DFT results

According to transition-state theory on HSE06-D3(BJ)//r2SCAN+rVV10 with a CCSD(T) cluster correction, the reaction SbH3(g) → SbH2* + H* (dissociative adsorption) at the two atoms of one dimer (bare Si and bare Si) on Si(001)-(2×1) with all other surface sites capped by H (2.36 nm² cell) (remark: r2SCAN+rVV10 missed its lab check on barriers) has a lg(k/s⁻¹), adsorbed state → TS, at 800 °C of 10.7 and a lg(k/s⁻¹), adsorbed state → TS, at 1000 °C of 11.1. At the transition-state theory on RPBE//r2SCAN+rVV10 level, the reaction O-AlMe(OiPr)* → O-AlHMe* + Me2C=O (β-hydride elimination; following O-H* + AlMe2(OiPr) → O-AlMe(OiPr)* + CH4; the grafted Al is bonded to one O and one OH of the surface) on hydroxyl-terminated α-Al2O3(0001), 15.3 bridging OH per nm² (1.37 nm² cell) (remark: not checked against measurements; a lower path may exist; the products lie above the transition state) shows a log10 of k in 1/s for the activated step at a temperature of 100 °C of -15.8, a log10 of k in 1/s for the activated step at a temperature of 200 °C of -9.6, a log10 of k in 1/s for the activated step at a temperature of 300 °C of -5.5 and a log10 of k in 1/s for the activated step at a temperature of 400 °C of -2.7. At the transition-state theory on r2SCAN+rVV10 level, the reaction N-H* + Hf(NMe2)4 → N-Hf(NMe2)3* + HNMe2 (first ligand exchange) on β-Si3N4(10-10) surface with 4.5 NH2/nm² and 4.5 NH/nm² (1.32 nm² cell) (remark: this method missed its lab check on barriers) shows a lg(k/s⁻¹), adsorbed state → TS, at 100 °C of 9.7, a lg(k/s⁻¹), adsorbed state → TS, at 200 °C of 10.3, a lg(k/s⁻¹), adsorbed state → TS, at 300 °C of 10.7 and a lg(k/s⁻¹), adsorbed state → TS, at 400 °C of 11.0. According to transition-state theory on rev-vdW-DF2//r2SCAN+rVV10, the reaction O-H* + CoCp2 → O-Co(C5H5)* + CpH (first ligand exchange) on alpha-cristobalite SiO2 (101) surface, single silanol coverage 4.9 /nm² (1.63 nm² cell) (remark: r2SCAN+rVV10 missed its lab check on barriers; a higher saddle may lie on the way; a spin crossing wasn't calculated; the products lie above the transition state) has a lg(k/s⁻¹), adsorbed state → TS, at 100 °C of -2.3, a lg(k/s⁻¹), adsorbed state → TS, at 200 °C of 0.8, a lg(k/s⁻¹), adsorbed state → TS, at 300 °C of 2.8 and a lg(k/s⁻¹), adsorbed state → TS, at 400 °C of 4.2. At the transition-state theory on HSE06-D3(BJ)//r2SCAN+rVV10 level, the reaction N-H* + HfCl4 → N-HfCl3* + HCl (first ligand exchange) on aminated monoclinic HfO2(001), with 3.8 bridging NH2 and 3.8 bridging OH per nm² (1.06 nm² cell) (remark: r2SCAN+rVV10 missed its lab check on barriers; other bonds change too; the products lie above the transition state) shows a lg(k/s⁻¹), adsorbed state → TS, at 100 °C of -11.1, a lg(k/s⁻¹), adsorbed state → TS, at 200 °C of -6.0, a lg(k/s⁻¹), adsorbed state → TS, at 300 °C of -2.7 and a lg(k/s⁻¹), adsorbed state → TS, at 400 °C of -0.4. According to transition-state theory on HSE06-D3(BJ)//r2SCAN+rVV10, the reaction CH3* + H* → CH4(g) (recombinative desorption) at the two atoms of one dimer (Si-CH3 and Ge-H) on Si(001)-(2×1), bare except at the reaction site (2.36 nm² cell) (remark: r2SCAN+rVV10 missed its lab check on barriers; a higher saddle may lie on the way; other bonds change too; the surface rearranged as it relaxed) has a log10 of k in 1/s for the activated step at a temperature of 400 °C of -3.5, a log10 of k in 1/s for the activated step at a temperature of 600 °C of 0.4, a log10 of k in 1/s for the activated step at a temperature of 800 °C of 2.9 and a log10 of k in 1/s for the activated step at a temperature of 1000 °C of 4.6. At the transition-state theory on RPBE//r2SCAN+rVV10 level, the reaction O-H* + O-Zr(NMe2)3* → (O)2Zr(NMe2)2* + HNMe2 (later ligand exchange; following O-H* + Zr(NMe2)4 → O-Zr(NMe2)3* + HNMe2; the grafted Zr is bonded to two O of the surface) on hydroxylated (-111) surface of monoclinic ZrO2, bearing 4.5 bridging OH groups per square nanometre (1.33 nm² cell) (remark: r2SCAN+rVV10 missed its lab check on barriers; the products lie above the transition state) shows a log10 of k in 1/s for the activated step at a temperature of 100 °C of 3.4, a log10 of k in 1/s for the activated step at a temperature of 200 °C of 5.5, a log10 of k in 1/s for the activated step at a temperature of 300 °C of 6.9 and a log10 of k in 1/s for the activated step at a temperature of 400 °C of 7.8. At the transition-state theory on HSE06-D3(BJ)//r2SCAN+rVV10 level, the reaction MoO2Cl2 → MoO2Cl* + Cl* (dissociative adsorption) on bare GaN(10-10) (0.99 nm² cell) (remark: r2SCAN+rVV10 missed its lab check on barriers; a higher saddle may lie on the way; the saddle covers only a later part of the step; the saddle may be that of another motion) shows a log10[k(100 °C)/s⁻¹], starting from the first state of the path of 5.5, a log10[k(200 °C)/s⁻¹], starting from the first state of the path of 6.9, a log10[k(300 °C)/s⁻¹], starting from the first state of the path of 7.9 and a log10[k(400 °C)/s⁻¹], starting from the first state of the path of 8.5.